## Hf2 In3 Ti4 (C2/m)
HSE06 hybrid DFT results
electronic density of states near the Fermi level (within about 0.4 eV): 0.551 states/eV per atom

## Mn3 Na1 O6 (C2/m)
DFT (PBEsol) results
formation energy from the elements: -1.81 eV/atom